Computed values

When the reaction O-Hf(NEtMe)3* + AcOH → O-Hf(NEtMe)2(OAc)* + HNEtMe (co-reactant's ligand exchange; following O-H* + Hf(NEtMe)4 → O-Hf(NEtMe)3* + HNEtMe; the grafted Hf is bonded to one O and one OH of the surface) on α-cristobalite SiO2(101) with 4.9 single silanols per nm² (1.63 nm² cell) is calculated with RPBE//r2SCAN+rVV10 (remark: not checked against measurements), the ΔE_ads before reaction (negative if bound) is 0.01 eV and the overall reaction energy at the best site found, separated reactants to separated products is -1.48 eV. We ran HSE06 on the point defect I_P in InAl₃P₄ in P-43m (alloy with an ordered atomic arrangement) (remark: a less sure level; may be too deep; a charge may not be stable; the host's gap may be too narrow) and found that its (1+/2+) level relative to the valence band maximum is 1.95 eV, its (1+/2+) level's depth below the conduction band minimum is 0.45 eV, its (0/1+) level relative to the valence band maximum is 1.99 eV and its (0/1+) level's depth below the conduction band minimum is 0.41 eV.